interstitial C at the asymmetric 70° grain boundary (10 -6 -4 1)/(8 -6 -2 -9) in hcp Ru, site ranked 19 of 94 from the most stable by a learned potential, 0.99 solute atoms per nm²
functional: RPBE
remark: not checked against measurements
segregation energy from its most stable site in bulk Ru (negative if bound): -1.08 eV